First-principles data

Q: What does r2SCAN meta-GGA give for tetragonal HfCo2Cu [#123] (on the lattice of HfRh2Cu)?
A: The lowest zone-center optical phonon frequency (negative if imaginary) is 118.6 cm⁻¹.

Q: What does HSE12s give for orthorhombic Sc2Ru3In [#65]?
A: The lowest zone-center optical phonon frequency (negative if imaginary) is 107.1 cm⁻¹.